Compound; Space group; System; Method; Result
Ta3As5; Pmmm, No. 47; -; r2SCAN; longest Ta–neighbour distance in the first coordination sphere 2.872 Å
Ta2O5; Pmmn, No. 59; (001) biaxial strain, ε = +1.5%; PBEsol; "longest Ta–neighbour distance in the first coordination sphere 2.227 Å; relative change in the (001) interplanar spacing -0.383 %"